Formula, Space group, System, Theory, Remark, Magnetization M [Bohr magnetons per atom]
antiperovskite Co4N, -, -3% biaxial strain in the (111) plane, PBEsol, -, 1.21
V2SSeTe2, "R3m, rhombohedral", -, LDA, -, 0.21
gamma′-Ni4N, -, -1.2% biaxial strain in the (001) plane, WC, -, 0.26
MnAl, Pm-3m, +0.8% biaxial strain in the (110) plane, r2SCAN, -, 1.66
SrIrFeGe2, F222, -, LDA, -, 0.16
MoSTe, "C2/m, monoclinic", on the lattice of HfSTe, r²SCAN+rVV10, -, 0.64
SnVS4, R3m, on the lattice of SnMoS4, HSE06+D3(BJ), -, 0.17
MgMn2O3, Immm, on the lattice of MgCu2O3, TM, -, 1.56
Fe2Co2PtNi, "P4/mmm, tetragonal", -, LDA, -, 1.67
Ca4ZnCuO6, C2/m, -, HSE06, -, 0.08
NbVRh4Sn2, Cmmm, -, rSCAN, not the ground state, 0.28
CaMn3O6, "R3, rhombohedral", -, r2SCAN, -, 0.10